When Ru<sub>3</sub>Pt<sub>3</sub>Ga<sub>10</sub> (P-4n2) is calculated with r2SCAN meta-GGA, the magnetic moment per atom is 0.00 μ_B/atom. When rhombohedral SmOF is calculated with r2SCAN meta-GGA (remark: 4f levels left out), the calculated band-gap energy is 5.14 eV.